Computed values

Formula  Symmetry  System  Functional  Remark  Result
MgO  -  interstitial Zn atom, with 1 × 10²⁰ cm⁻³ of charge-neutral defects  PBEsol (partly with r2SCAN force constants) + T-matrix and Boltzmann transport  the same calculation in r2SCAN missed its lab check  mean phonon-defect scattering rate from the force-constant change alone (2 THz) 6.0 ns⁻¹; mean phonon-defect scattering rate from the force-constant change alone (3 THz) 33 ns⁻¹; mean phonon-defect scattering rate from the force-constant change alone (4 THz) 230 ns⁻¹; mean phonon-defect scattering rate from the force-constant change alone (6 THz) 300 ns⁻¹; mean phonon-defect scattering rate from the force-constant change alone (8 THz) 270 ns⁻¹; mean phonon-defect scattering rate from the force-constant change alone (12 THz) 320 ns⁻¹
wurtzite BeO  P6₃mc  substitutional La on the Be site, q = +1, defect density 1×10²⁰ cm⁻³, without phonon-carrier scattering  PBEsol (partly with r2SCAN force constants) + T-matrix and Boltzmann transport  the same calculation in r2SCAN missed its lab check on dopants that give free carriers; the defect's scattering is probably a little low  mean phonon-defect scattering rate from the force-constant change alone (3 THz) 7.4 ns⁻¹; mean phonon-defect scattering rate from the force-constant change alone (4 THz) 41 ns⁻¹; mean phonon-defect scattering rate from the force-constant change alone (6 THz) 270 ns⁻¹; mean phonon-defect scattering rate from the force-constant change alone (8 THz) 180 ns⁻¹; mean phonon-defect scattering rate from the force-constant change alone (12 THz) 150 ns⁻¹; mean phonon-defect scattering rate from the force-constant change alone (16 THz) 150 ns⁻¹